Simulation summary

We ran HSE06 ΔSCF on r2SCAN+rVV10 geometries on a C atom (bonded to 2 H, C and Zn, and to Zr of the surface) of intact adsorbed ZnEt2 on hydroxyl-covered monoclinic ZrO2(-111) with a bridging OH density of 4.5 × 10¹⁴ cm⁻² (θ = 0.75 nm⁻²) (remark: not checked against measurements; a bond of the surface opens) and found that its C 1s XPS binding-energy shift relative to C bonded to 2 H, C and Zn in gas-phase DEZn is -1.18 eV. We ran PBEsol ΔSCF on r2SCAN+rVV10 geometries on a C atom (in C3H7AlO; bonded to H, O and 2 C) of the adsorbed product of the step O-H* + O-AlMe(OiPr)* → (O)2Al(OiPr)* + CH4 (earlier: AlMe2(OiPr) monomer binds at O-H and loses Me as CH4) on hydroxylated monoclinic HfO2(-111) surface (2.3 terminal OH/nm², 2.3 bridging OH/nm²) (θ = 0.76 nm⁻²) (remark: not checked against measurements; the product may have lower forms) and found that its ΔBE(C 1s) vs. C bonded to H, O and 2 C in AlMe2(OiPr)(g) is -0.47 eV. We ran HSE06 ΔSCF on r2SCAN+rVV10 geometries on a C atom (bonded to 3 H and C; 3.3 Å above the adsorbate-free surface's top heavy atom) of intact adsorbed acetylacetone (enol) on α-Al2O3(1-102) after hydroxylation, with 4.1 OH/nm² in terminal and 4.1 OH/nm² in bridging positions (θ = 0.82 nm⁻²) (remark: not checked against measurements; at best metastable, as a reacted form is lower) and found that its C 1s binding energy shift relative to C bonded to 3 H and C in gas-phase Hacac (1.50 Å from its heavy neighbor) is 0.06 eV. We ran PBEsol ΔSCF on r2SCAN+rVV10 geometries on a C atom (in a molecule with no bond to the surface; bonded to N and 3 C; one of 2 alike) of intact adsorbed W(NtBu)2(NMe2)2 on (0001) surface of β-Si3N4 with NH2 and NH coverages of 6.0 and 6.0 nm⁻² (θ = 0.67 nm⁻²) (remark: not checked against measurements) and found that its core-level C 1s binding-energy shift (relative to C bonded to N and 3 C in gaseous W(NtBu)2(NMe2)2) is -0.81 eV.